single gas-phase pair of neutral Cl and Sn atoms, lowest-energy state found, with respect to the isolated atoms | scalar-relativistic Hartree-Fock (remark: not checked against measurements) | pair interaction energy at an interatomic distance of 2 Å -1.061 eV | pair interaction energy at an interatomic distance of 2.2 Å -2.376 eV
gas-phase reaction Mn(allyl)2 → Mn(allyl) + allyl | PBE0-D3(BJ) (remark: a ground state's spin is unsure) | shortest Mn-C distance to the leaving ligand in the reactant 2.148 Å | d_max(Mn-C) to the leaving ligand in the reactant 2.152 Å | total bond order to the leaving ligand (Wiberg-Mayer analysis) 0.89 | net Bader charge on the leaving group in the reactant -0.47 e | De to unrelaxed fragments 309 kJ/mol